| Compound | Symmetry | Method | Result |
|---|---|---|---|
| Ti8PtCu3 | P4/mmm | DFT (r2SCAN) | perceptual lightness L* 83; a* -3; colour coordinate b* 5; CIELAB chroma 6 |
| RaH2F4 | Fddd | DFT (r2SCAN) | effective hole mass parallel to b 6.5 m0; hole effective mass along the c axis 13 m0; m_h* along a 15 m0 |